Calculated properties

Q: What does optB88-vdW//rev-vdW-DF2 give for cyclo[C(C(C)(CH3))CHCHC(CH)CHCH] adsorbed on Ru(10-11) (remark: the same calculation in rev-vdW-DF2 missed its lab check)?
A: The formation energy (reference species: CH4(g), H2(g)) is 7.59 eV.

Q: What does r2SCAN+rVV10//rev-vdW-DF2 give for CH3N(C)CH3 adsorbed on Rh(111) (remark: the same calculation in rev-vdW-DF2 missed its lab check; the slab's lower magnetic state isn't used)?
A: The ΔEf (vs. CH4(g), NH3(g), H2(g)) is 2.20 eV.

Task: estimate the HSE06 result for amorphous indium gallium zinc oxide (In:Ga:Zn = 1:2:1 in atomic ratio) with interstitial fluorine (at a site where it rests at charge -1 as a fluoride ion, with F bonded to Zn at 1.98 Å, Ga at 1.99 Å, Zn at 2.10 Å, Fermi level at the conduction band minimum, against ½F2) (remark: a learned potential made the glass; not checked against measurements; one site in one model).
Answer: E_form, charge state -1 -3.20 eV

Task: estimate the rev-vdW-DF2 result for CH2CHCH2 adsorbed on Ir(111) already carrying 3.7 CH3C adsorbates per square nanometre (1.61 nm² cell) (remark: this method missed its lab check on clean surfaces).
Answer: formation energy (reference species: CH4(g), H2(g)) 1.95 eV